Computed values

formula & symmetry & method & remark & surface energy σ [J/m2] \\
\hline
Ra3La4O9(2 0 -3) surface & Cc, No. 9 & DFT-r2SCAN & may be polar & 0.71 \\